{"compound": "Mg-Pt-Ni compound Mg5Pt6Ni", "space_group": "Immm, orthorhombic", "system": "B_i⁰, 36-atom supercell, referenced to the pure elements", "method": "PET-OMat-S (machine-learned potential)", "formation energy [eV]": -0.5}
{"compound": "MgMo2Si2", "space_group": "P4/mbm", "system": "W substituting for Mo, 1 in 12", "method": "r2SCAN", "substitution energy [eV]": 0.7}